Calculated properties

Q: What does r2SCAN+rVV10 give for C14H14O6 [P-1]?
A: The mean Bader effective charge Q_B of C is 0.40 e, the mean Bader effective charge Q_B of H is 0.10 e and the mean Bader effective charge Q_B of O is -1.18 e.

Q: What does r2SCAN meta-GGA give for cubic NbC?
A: The ε′(633 nm) is -1.9 and the ε″(633 nm) is 9.8.

Task: estimate the r2SCAN meta-GGA result for SrMg11Cu [C2/m].
Answer: mean Bader effective charge Q_B of Sr 1.25 e and mean Bader effective charge Q_B of Cu -4.55 e

Q: What does r2SCAN meta-GGA give for CaNi2SiP [I4mm]?
A: The number of 3d electrons per nickel atom in filled states is 8.9, the nickel 3d band centre (filled states only, Fermi level at zero) is -2.30 eV, the number of 3p electrons per silicon atom in filled states is 3.2, the silicon 3p band centre (filled states only, Fermi level at zero) is -3.71 eV, the number of 3p electrons per phosphorus atom in filled states is 4.1 and the phosphorus 3p band centre (filled states only, Fermi level at zero) is -4.46 eV.